Simulation summary

compound	space group	case	functional	remark	top zone-centre optical mode [cm-1]
Zr2N2Se	No. 194	external pressure of 8 GPa	PBEsol	without LO-TO splitting	646
Be4Te3O	No. 215	-	SevenNet-0 (machine-learned potential)	without LO-TO splitting	686
CsRb2Br3	P-3m1	-	PBEsol	without LO-TO splitting	106
Cd2AsI	I-42d	-	r²SCAN	without LO-TO splitting	246
SrAgBi intermetallic	No. 109	external pressure of 2 GPa	PBEsol	without LO-TO splitting	168
strontium indium fluoride SrInF6	No. 225	-	HSE06	without LO-TO splitting	520
tin silver germanide SnAgGe	No. 216	fixed SnPtGe cell	r²SCAN	without LO-TO splitting	165
Au2RbK2CsP2	No. 6	-	PBEsol	without LO-TO splitting	312
Ta3RhPt2	P4/mmm	-	PET-OMat-S (machine-learned potential)	without LO-TO splitting	183
InAl3P3Sb	P3m1	on the lattice of InGa3P3Sb	PBEsol	without LO-TO splitting	446
yttrium scandium indium nitride YSc2In2N5	No. 166	(0001) biaxial strain, ε = -0.75%	PBEsol	without LO-TO splitting	607
Au2Cu3 intermetallic	No. 139	external pressure of 3 GPa	r²SCAN	without LO-TO splitting	212
Al3SbAs2	No. 119	-	PET-OMat-S (machine-learned potential)	without LO-TO splitting	360
TiFe3Al2	P4/mmm	-	PBEsol	without LO-TO splitting	360
strontium indium phosphide SrInP	No. 156	-	r²SCAN	without LO-TO splitting	237
rubidium potassium lithium telluride RbKLi2Te2	No. 99	-	PBEsol	without LO-TO splitting	328